## Pb4SnS4Se (R-3m), +1% biaxial strain in the (0001) plane
r2SCAN meta-GGA results
mean atomic volume: 27.0 Å³/atom

## Li2SnGeS4 (I-42m)
PET-OMat-S (machine-learned potential) results
mean atomic volume: 20.8 Å³/atom

## Nb1 O5 V1 (Pmn2_1, No. 31), +2.4% biaxial strain in the (001) plane
DFT (PBEsol) results
mean atomic volume: 13.4 Å³/atom

## Au2 In1 Sn7 (P1, No. 1)
r2SCAN meta-GGA results
mean atomic volume: 25.3 Å³/atom

## MgYIr2Ga2 (P-3m1)
HSE06 hybrid DFT results
mean atomic volume: 17.5 Å³/atom

## Bi3 Cl4 Sc1 Se4 (Cm, No. 8)
HSE06+D3(BJ) results
mean atomic volume: 27.4 Å³/atom

## Ag1 Al4 La1 Mg1 (P4/mmm, No. 123)
r2SCAN meta-GGA results
mean atomic volume: 21.3 Å³/atom

## chalcopyrite MgSiAs2 (I-42d, No. 122)
r2SCAN meta-GGA results
mean atomic volume: 23.4 Å³/atom